Computed values

## rutile SnO2 (space group P42/mnm), Ga on Sn's site next to Ga on Sn's site, charge -1, spin 1/2, about Cs symmetry, nucleus: Sn with 6 O at 2.06 to 2.08 Å, 4.68 Å from the atom with the most spin
DD-PBE0 on HSE06 geometries results
remark: the isotropic part lacks core polarization
isotropic ¹¹⁹Sn hyperfine coupling a: 18.2 MHz
axial ¹¹⁹Sn hyperfine coupling b (A∥ = a + 2b): 0.51 MHz